Computed values

Zr6Sn2P [P-62m] by r²SCAN → zirconium 4d density of states at the Fermi energy per eV per zirconium atom 0.41, tin 5s density of states at the Fermi energy per eV per tin atom 0.003, tin 5p density of states at the Fermi energy per eV per tin atom 0.11, phosphorus 3p density of states at the Fermi energy per eV per phosphorus atom 0.029
FeMnNi4 [No. 12] by r²SCAN → d ln μ/d ln V of the magnetic moment μ 0.64, bulk modulus under hydrostatic loading 178 GPa
ordered Sr0.5Ca2.5Mg [No. 71] by r²SCAN → spontaneous magnetization 0.015 T, electron spin polarisation at ε_F 7 %
Ir2La3NiZn3 [No. 189] by r²SCAN → CIELAB lightness L* 80, a* (CIELAB colour) 2, CIE b* 0.00, C* (CIELAB color) 2
C3OS4Sc8 [No. 166] by r²SCAN → unscreened plasma energy of the conduction electrons 3.74 eV, minimum Drude plasma frequency over polarization directions 3.47 eV, lowest volume plasmon energy E_p 1.28 eV, extent of the optically clear region above the plasmon energy 0.26 eV, solar absorptance of an opaque sample 63 %, VLT (10 nm film) 48 %
Ba2MoO6Y [No. 139] by r2SCAN+U → barium electric field gradient (V_zz) -3.64 ×10²¹ V/m², EFG asymmetry parameter η at the Ba site 0.01, absolute value of the nuclear quadrupole coupling constant of barium 20.8 MHz, highest-frequency Ba NQR line 10.4 MHz, yttrium electric field gradient (V_zz) 2.99 ×10²¹ V/m², EFG asymmetry parameter η at the Y site 0.04
Bi12CoO20 [I23] by r2SCAN+U → site-resolved magnetic moment (Co) 2.98 Bohr magnetons
BiO8S2Tl [No. 148] by r2SCAN shifted to the HSE06 gap → RI at 589 nm (polarization ⊥ c) 1.85, refractive index along the c axis at 589 nm 1.86